Simulation summary

Sr₂AgCd intermetallic (Amm2, No. 38) by HSE06 hybrid DFT -> bulk modulus 24 GPa
Zn₇Rh intermetallic (Fm3̄m, No. 225) by PET-OMat-S (machine-learned potential) -> bulk modulus 107 GPa
MgZnGe₂O₆ (C2/c, No. 15) by GGA-PBEsol -> bulk modulus 103 GPa
PtSnSeS₂ (C2/m, No. 12) by rVV10 -> bulk modulus 31 GPa
Ca₆S₅Se (C2/m, No. 12) by PET-OMAD-S (machine-learned potential) -> bulk modulus 59 GPa
Sc4HfRu (P4/mmm) by GGA-PBEsol -> bulk modulus 77 GPa
Ir2MgAl (P4/mmm) by GGA-PBEsol -> bulk modulus 193 GPa
AuNi3 (Pm-3m) by GGA-PBEsol -> bulk modulus 212 GPa
PrSeF (P4/nmm, No. 129) by GGA-PBEsol -> bulk modulus 88 GPa
Ta4ZrVN6 (P-6) by GGA-PBEsol -> bulk modulus 301 GPa
magnesium silver hafnium telluride (MgAg₂HfTe₄) (I4̄2m, No. 121) by PET-MAD-S 1.6 (machine-learned potential) -> bulk modulus 42 GPa
cesium gallium hydride (CsGaH₂) (Cmcm, No. 63) by GGA-PBEsol -> bulk modulus 19 GPa